First-principles data

- second transition state in the aqueous cleavage of the Si-O bond of Si(OSiH3)3-OH (a cluster model of SiO2) by OH⁻, 3 further explicit waters, etchant at 1 mol/L, associative path; at this point: Si-O breaks and 2 H transfers: ωB97M-V/SMD//B3LYP-D4 Si-O Wiberg bond order (bond to the leaving group) 0.29, intrinsic atomic orbital charge on the central Si 1.87 e, intrinsic atomic orbital charge on the leaving O -0.76 e
- first transition state in the aqueous cleavage of the Si-O bond of Si(CH3)(OH)2-OSiH3 (a cluster model of a low-k organosilicate) by acid hydrolysis with H3O⁺, 3 further explicit waters, etchant at 1 mol/L, associative path; at this point: Si-O forms and 2 H transfers: ωB97M-V/SMD//B3LYP-D4 Si-O Wiberg bond order (bond to the leaving group) 0.46, intrinsic atomic orbital charge on the central Si 1.79 e, intrinsic atomic orbital charge on the leaving O -0.88 e, Si-O Wiberg bond order (forming bond) 0.34
- third transition state in the aqueous cleavage of the Si-O bond of SiF3-OSi(NH2)3 (a cluster model of silicon oxynitride) by water, 3 further explicit waters, in pure water, associative path; at this point: H transfer: ωB97M-V/SMD//B3LYP-D4 Si-O Wiberg bond order (bond to the leaving group) 0.48, intrinsic atomic orbital charge on the central Si 2.01 e, intrinsic atomic orbital charge on the leaving O -0.93 e
- the intermediate in the aqueous cleavage of the Si-O bond of Si(OSiH3)F2-OSiH3 (a cluster model of SiO2) by acetic acid, 3 further explicit waters, etchant at 1 mol/L, associative path; at this point: adduct: ωB97M-V/SMD//B3LYP-D4 Si-O Wiberg bond order (bond to the leaving group) 0.68, intrinsic atomic orbital charge on the central Si 1.95 e, intrinsic atomic orbital charge on the leaving O -1.00 e
- first transition state in the aqueous cleavage of the Si-O bond of Si(OH)3-OSO2OH (a cluster model of SiO2 in sulfuric acid) by acid hydrolysis with H3O⁺, 3 further explicit waters, etchant at 1 mol/L, associative path; at this point: Si-O forms: ωB97M-V/SMD//B3LYP-D4 Si-O Wiberg bond order (bond to the leaving group) 0.60, intrinsic atomic orbital charge on the central Si 1.93 e, intrinsic atomic orbital charge on the leaving O -0.95 e, Si-O Wiberg bond order (forming bond) 0.19
- TS2 for Si–O bond cleavage in Si(OH)3-OSiH3 (SiO2 cluster model) by aqueous HF2⁻, 4 further explicit waters, etchant at 1 mol/L, associative path; at this point: Si-O breaks and H transfer: ωB97M-V/SMD//B3LYP-D4 Si-O Wiberg bond order (bond to the leaving group) 0.25, intrinsic atomic orbital charge on the central Si 1.93 e, intrinsic atomic orbital charge on the leaving O -0.91 e
- second TS of F⁻-induced Si–O bond scission in aqueous SiF3-OSiF3 (a molecular model of SiO2), 3 further explicit waters, etchant at 1 mol/L, associative path; at this point: Si-O forms: ωB97M-V/SMD//B3LYP-D4 Si-O Wiberg bond order (bond to the leaving group) 0.60, intrinsic atomic orbital charge on the central Si 2.06 e, intrinsic atomic orbital charge on the leaving O -1.02 e, Si-O Wiberg bond order (forming bond) 0.04
- the first transition state in the aqueous cleavage of the Si-O bond of Si(OH)3-OTi(OH)3 (a cluster model of a silicate of Ti) by F⁻, 3 further explicit waters, etchant at 1 mol/L, associative path; at this point: Si-F forms: ωB97M-V/SMD//B3LYP-D4 Si-O Wiberg bond order (bond to the leaving group) 0.71, intrinsic atomic orbital charge on the central Si 1.90 e, intrinsic atomic orbital charge on the leaving O -0.88 e, Si-F Wiberg bond order (forming bond) 0.22
- third transition state in the aqueous cleavage of the Si-O bond of Si(OH)2F-OSi(OH)3 (a cluster model of SiO2) by two HF, 3 further explicit waters, etchant at 1 mol/L, its parts already together, associative path; at this point: Si-O breaks: ωB97M-V/SMD//B3LYP-D4 Si-O Wiberg bond order (bond to the leaving group) 0.21, intrinsic atomic orbital charge on the central Si 2.02 e, intrinsic atomic orbital charge on the leaving O -0.89 e